First-principles data

When the (11-20) face of 4H-SiC, initially bare, after uptake of 14.9 Cl per square nanometre (lateral cell area of 1.07 nm²) is calculated with r2SCAN+rVV10 (remark: a rebuilt layer, which a real surface needn't reach), the mean Bader charge per added chlorine atom bonded to 1 Si is -0.76 e and the mean Cl-Si bond length for added chlorine bonded to 1 Si is 2.033 Å.

We ran r2SCAN+rVV10 on hydroxylated monoclinic ZrO2(001), with 7.5 bridging OH per nm², after replacing 7.5 OH per nm² by Br (1.07 nm² cell) and found that its mean Bader charge per added bromine atom bonded to 2 Zr is -0.64 e and its mean Br-Zr bond length for added bromine bonded to 2 Zr is 2.815 Å.

We ran r2SCAN+rVV10 on GaN(0001) with 5.7 × 10¹⁴ HCl/cm² adsorbed on an initial termination of 75% Ga–NH2 and 25% Ga–NH3 (lateral cell area of 1.05 nm²) (remark: a rebuilt layer, which a real surface needn't reach; the polar slab has an unscreened field) and found that its mean Bader charge per added hydrogen atom bonded to 1 N is 0.39 e and its mean H-N bond length for added hydrogen bonded to 1 N is 1.022 Å.

When diamond(100)-(2×1), with one H on each dimer atom, after replacing 7.9 H per nm² by Br (lateral cell area of 1.01 nm²) is calculated with r2SCAN+rVV10, the mean Bader charge per added bromine atom bonded to 1 C is -0.12 e and the mean Br-C bond length for added bromine bonded to 1 C is 1.960 Å.

When the Rh(100) surface carrying 20.9 adsorbed chlorine atoms per nm², with no termination before adsorption (lateral cell area of 1.15 nm²) is calculated with r2SCAN+rVV10 (remark: a rebuilt layer, which a real surface needn't reach; its electronic state is in doubt; r2SCAN+rVV10's magnetism here may be an artefact), the mean atoms-in-molecules (AIM) charge on added Cl attached to 3 Rh and sitting more than 0.6 Å below the highest of them is -0.39 e and the mean Cl–Rh bond distance for added Cl coordinated to 3 Rh and lying more than 0.6 Å below at least one of them is 2.440 Å.

When a previously adsorbate-free noncrystalline Al2O3 surface in which 0.9 oxygen atoms per nm² have been exchanged for sulfur (lateral cell area of 1.11 nm²) is calculated with r2SCAN+rVV10 (remark: one patch of a glass that a learned potential made), the mean Bader charge per added sulfur atom bonded to 2 Al is -1.54 e and the mean S-Al bond length for added sulfur bonded to 2 Al is 2.213 Å.

When initially unpassivated InP(110) with chlorine adsorbed to an areal density of 10.9 atoms/nm² (lateral cell area of 1.47 nm²) is calculated with r2SCAN+rVV10 (remark: a rebuilt layer, which a real surface needn't reach), the mean Bader charge per added chlorine atom bonded to 2 In is -0.63 e and the mean Cl-In bond length for added chlorine bonded to 2 In is 2.623 Å.

When rearranged bare-surface C54-TiSi2(001) with 11.5 N atoms per nm² adsorbed (lateral cell area of 1.57 nm²) is calculated with r2SCAN+rVV10 (remark: a rebuilt layer, which a real surface needn't reach), the mean Bader charge of added N bonded to 2 Si and 1 Ti is -2.15 e, the average N–Si bond distance of added N atoms bonded to 2 Si and 1 Ti is 1.721 Å and the mean nitrogen–titanium bond length for newly added nitrogen bonded to 2 silicon and 1 titanium is 2.024 Å.